At the PBEsol level, MgZnTe₂ (space group P3m1, #156) (+1.6% isotropic strain within the (0001) plane) shows a lowest optical phonon frequency at Γ (imaginary shown as negative) of 33.62 cm^-1.